Computed values

Task: estimate the AM05 result for Ba$_{3}$ScMn$_{2}$O$_{9}$ in P$\bar{3}$m1, no. 164.
Answer: density of states N(E) averaged over approximately E$_{F}$ ± 0.4 eV 0.536 states/eV per atom and maximum spin magnetic moment on a single atom 2.145 Bohr magnetons

Q: What does GAM give for carbon diselenide in P$\bar{3}$m1, no. 164?
A: The density of states N(E) averaged over approximately E$_{F}$ ± 0.4 eV is 0.566 states/eV per atom.

Q: What does r²SCAN+SOC give for Zn2SbTi3O8 in R-3m (+1% biaxial strain in the (10-10) plane)?
A: The density of states N(E) averaged over approximately E$_{F}$ ± 0.4 eV is 0.361 states/eV per atom.

Q: What does HLE17 give for MgAs4Se8 in C2/m (remark: doubtful: the cells may differ in a second way, such as a distortion that only some of them made, so their differences needn't come from the stated change)?
A: The density of states N(E) averaged over approximately E$_{F}$ ± 0.4 eV is 0.347 states/eV per atom.

Task: estimate the PBEsol result for ordered IrNiCuAl$_{0.5}$Ga$_{2.5}$ in I4mm, no. 107 (pressure: 8 GPa).
Answer: density of states N(E) averaged over approximately E$_{F}$ ± 0.4 eV 0.292 states/eV per atom

Task: estimate the r2SCAN result for Rh$_{5}$Co in P4/mmm, no. 123 (remark: doubtful).
Answer: density of states N(E) averaged over approximately E$_{F}$ ± 0.4 eV 1.232 states/eV per atom

Q: What does PBEsol give for Cr$_{4}$Ge$_{2}$CN in P$\bar{3}$m1, no. 164 (ISPIN = 1)?
A: The density of states N(E) averaged over approximately E$_{F}$ ± 0.4 eV is 0.977 states/eV per atom and the energy relative to the FM-initialized state is 0.73 meV per Cr atom.

Task: estimate the PBEsol result for MnPd$_{11}$ in Immm, no. 71 (ISPIN = 1).
Answer: density of states N(E) averaged over approximately E$_{F}$ ± 0.4 eV 1.703 states/eV per atom and total energy relative to the ferromagnetically initialized calculation 1288 meV per Mn atom

Task: estimate the PBEsol result for CoNiPt$_{2}$ in Pmm2, no. 25.
Answer: density of states N(E) averaged over approximately E$_{F}$ ± 0.4 eV 1.289 states/eV per atom, spin polarisation in the vicinity of the Fermi level -40.87 %, maximum spin magnetic moment on a single atom 1.901 Bohr magnetons and total energy minus that of the Pmmm configuration in which 17% of pairs are unlike -4.538 meV atom⁻¹

Task: estimate the LDA result for copper zinc tin sulphide in Aem2, no. 39.
Answer: density of states N(E) averaged over approximately E$_{F}$ ± 0.4 eV 0.263 states/eV per atom and ΔE relative to the I$\bar{4}$2m configuration 78.14 meV atom⁻¹

Task: estimate the r2SCAN result for ordered Sr$_{2}$InCu$_{3}$Sn$_{1.5}$Ge$_{2.5}$ in Fmm2, no. 42.
Answer: density of states N(E) averaged over approximately E$_{F}$ ± 0.4 eV 0.275 states/eV per atom

Q: What does optPBE-vdW give for ordered ScAs$_{0.5}$Sb$_{0.5}$ in R$\bar{3}$m, no. 166?
A: The density of states N(E) averaged over approximately E$_{F}$ ± 0.4 eV is 0.210 states/eV per atom.

Task: estimate the HSE06 result for Hf$_{9}$Ni$_{11}$ in I4/m, no. 87 (pressure: 2 GPa).
Answer: density of states N(E) averaged over approximately E$_{F}$ ± 0.4 eV 0.425 states/eV per atom

Q: What does PBEsol give for TaNbW6 in Amm2 (remark: doubtful: it relaxed to a cell whose proportions differ from the given one's by over 8%)?
A: The density of states N(E) averaged over approximately E$_{F}$ ± 0.4 eV is 0.402 states/eV per atom and the ΔE relative to the P4/mmm configuration is 0.078 meV atom⁻¹.

Task: estimate the HSE06 result for Fe$_{2}$Co$_{2}$Cu$_{5}$Au$_{3}$ in Cm, no. 8 (under biaxial strain of -0.5% in the (001) plane).
Answer: density of states N(E) averaged over approximately E$_{F}$ ± 0.4 eV 0.264 states/eV per atom, spin polarisation in the vicinity of the Fermi level -15.61 % and maximum spin magnetic moment on a single atom 3.253 Bohr magnetons

Q: What does PBEsol give for In$_{5}$Te$_{6}$ in C2/m, no. 12?
A: The density of states N(E) averaged over approximately E$_{F}$ ± 0.4 eV is 0.302 states/eV per atom, the G$_{H}$ is 21.48 GPa, the Hill Young's modulus E$_{H}$ is 54.75 GPa, the VRH Poisson's ratio is 0.275, the aggregate compressional wave velocity V$_{P}$ is 3.197 km s⁻¹ and the transverse acoustic velocity v$_{T}$ in polycrystalline form is 1.782 km s⁻¹.

Task: estimate the PBEsol result for Ba2Ir3O8 in C2/m (remark: doubtful: the average over energy may be far from the value at the Fermi level itself, and can even change the other way).
Answer: density of states N(E) averaged over approximately E$_{F}$ ± 0.4 eV 0.469 states/eV per atom

Task: estimate the r2SCAN result for IrC$_{4}$N$_{2}$H$_{4}$Br$_{2}$ in Cmmm, no. 65 (remark: doubtful: a missing or small moment may come from starting with too little spin, or none).
Answer: density of states N(E) averaged over approximately E$_{F}$ ± 0.4 eV 0.235 states/eV per atom

Q: What does HSE06 give for PbSn$_{2}$HgSe$_{4}$ in Imma, no. 74 (Imma site ordering, fraction of unlike pairs = 46%) (remark: doubtful)?
A: The density of states N(E) averaged over approximately E$_{F}$ ± 0.4 eV is 0.167 states/eV per atom.

Q: What does LDA give for GaBAl$_{3}$O$_{8}$ in Cm, no. 8 (remark: doubtful: the average over energy may be far from the value at the Fermi level itself, and can even change the other way)?
A: The density of states N(E) averaged over approximately E$_{F}$ ± 0.4 eV is 0.397 states/eV per atom.

Task: estimate the PBEsol result for Ag$_{2}$Sb$_{2}$MnSe$_{6}$ in C2/m, no. 12.
Answer: density of states N(E) averaged over approximately E$_{F}$ ± 0.4 eV 0.336 states/eV per atom, spin polarisation in the vicinity of the Fermi level 43.88 % and maximum spin magnetic moment on a single atom 3.418 Bohr magnetons

Task: estimate the r²SCAN+SOC result for Mg2Sc2Pd3Pt9 in Cm (Cm order with 33% unlike pairs).
Answer: density of states N(E) averaged over approximately E$_{F}$ ± 0.4 eV 0.735 states/eV per atom

Q: What does LDA give for Fe$_{4}$ZnGa in C2/m, no. 12 (UUD spin structure)?
A: The density of states N(E) averaged over approximately E$_{F}$ ± 0.4 eV is 1.074 states/eV per atom, the spin polarisation in the vicinity of the Fermi level is 7.84 %, the maximum spin magnetic moment on a single atom is 1.920 Bohr magnetons and the energy referenced to the calculation started from parallel spins is 111.3 meV per Fe atom.

Task: estimate the PBEsol result for TaTiW$_{2}$ in P4$_{2}$/mmc, no. 131.
Answer: density of states N(E) averaged over approximately E$_{F}$ ± 0.4 eV 1.138 states/eV per atom and ΔE relative to the Fm$\bar{3}$m configuration 10.30 meV atom⁻¹